Calculated properties

tetragonal AuAg₂S₂(101) surface [I4/mmm, #139], 3.6 Å film by HSE → WF 6.1 eV
monoclinic FeCr₂Se₄(010) surface [C2/m, #12], 9.0 Å film by GGA-PBEsol → electronic density of states near the Fermi level (within about 0.2 eV) 0.625 states/eV per atom, spin polarization ratio near the Fermi energy 20.88 %, largest single-site spin moment (m_max) 2.721 Bohr magnetons
orthorhombic FeCoNi(001) surface [Pnma, #62], 14.9 Å film by HISS → electronic density of states near the Fermi level (within about 0.2 eV) 0.162 states/eV per atom, spin polarization ratio near the Fermi energy 20.06 %, largest single-site spin moment (m_max) 3.312 Bohr magnetons
Mn4AlSnC2 [P-6m2], (11-20) surface, 4.4 Å film by GGA-PBEsol (remark: not the ground state) → electronic density of states near the Fermi level (within about 0.2 eV) 0.786 states/eV per atom, spin polarization ratio near the Fermi energy -19.13 %, largest single-site spin moment (m_max) 2.261 Bohr magnetons